{"compound": "delta′-NbN", "space_group": "P63/mmc", "system": "H substituting for N, 1 in 18", "method": "HSE", "D(E) averaged from about 0.4 eV below to about 0.4 eV above E_F [states/eV per atom]": 0.199}
{"compound": "Ir-Co-Cu-Al compound IrCoCu2Al6", "space_group": "No. 156", "system": "Mn atom occupying an Ir lattice site (MnIr), 1 in 4", "method": "GGA-PBEsol", "D(E) averaged from about 0.4 eV below to about 0.4 eV above E_F [states/eV per atom]": 0.375}
{"compound": "La6GeTe5", "space_group": "No. 12", "method": "r2SCAN+SOC", "D(E) averaged from about 0.4 eV below to about 0.4 eV above E_F [states/eV per atom]": 0.545}
{"compound": "ZrSb (zirconium antimonide)", "space_group": "No. 63", "system": "neutral Zr-site vacancy (VZr) (10-fold site), 36-atom cell", "method": "SOGGA", "D(E) averaged from about 0.4 eV below to about 0.4 eV above E_F [states/eV per atom]": 0.676}
{"compound": "TaNb2MoGe8 (tantalum niobium molybdenum germanide)", "space_group": "No. 6", "method": "GGA-PBEsol", "D(E) averaged from about 0.4 eV below to about 0.4 eV above E_F [states/eV per atom]": 0.465}
{"compound": "Sr-Mg-In compound Sr3MgIn2", "space_group": "No. 10", "method": "GGA-PBEsol", "D(E) averaged from about 0.4 eV below to about 0.4 eV above E_F [states/eV per atom]": 0.686, "Voigt–Reuss–Hill shear modulus [GPa]": 17.35, "Hill-averaged Young's modulus [GPa]": 43.12, "Poisson's ratio (Voigt–Reuss–Hill average)": 0.243, "polycrystalline longitudinal sound velocity [km/s]": 3.426, "v_t (polycrystal) [km/s]": 1.996}
{"compound": "Ba4PtPdBr2", "space_group": "P2/m", "method": "DFT-LDA", "D(E) averaged from about 0.4 eV below to about 0.4 eV above E_F [states/eV per atom]": 0.515}
{"compound": "Hf-Zr-Ni compound Hf2ZrNi", "space_group": "No. 123", "system": "Au atom occupying a Ni lattice site (AuNi), 1 in 8", "method": "HSEsol", "D(E) averaged from about 0.4 eV below to about 0.4 eV above E_F [states/eV per atom]": 0.730}
{"compound": "Ti2CGe", "space_group": "No. 166", "method": "rMS-RPBEl", "D(E) averaged from about 0.4 eV below to about 0.4 eV above E_F [states/eV per atom]": 0.520}
{"compound": "ZrMoN2 (zirconium molybdenum nitride)", "space_group": "No. 148", "system": "Hf atom occupying a Zr lattice site (HfZr) (site 2 of 2), 1 in 12", "method": "TM", "D(E) averaged from about 0.4 eV below to about 0.4 eV above E_F [states/eV per atom]": 0.316}
{"compound": "Nb4AlB (niobium aluminum boride)", "space_group": "No. 124", "method": "rSCAN", "D(E) averaged from about 0.4 eV below to about 0.4 eV above E_F [states/eV per atom]": 0.544}
{"compound": "Nb2In5", "space_group": "P4/mbm", "method": "rev-vdW-DF2", "D(E) averaged from about 0.4 eV below to about 0.4 eV above E_F [states/eV per atom]": 0.451}